Simulation summary

compound	symmetry	functional	volume [Å^3/atom]
ordered Hg0.5Cd0.5Br2	I-4, tetragonal	HSE06+D3	32.0
LiNiSb	P63/mmc	DFT (r2SCAN)	17.4
Ba2SrCrN3	P2_1/m, monoclinic	r2SCAN+rVV10	21.8
Ca3Au5P4	R-3m, rhombohedral	r2SCAN+rVV10	20.9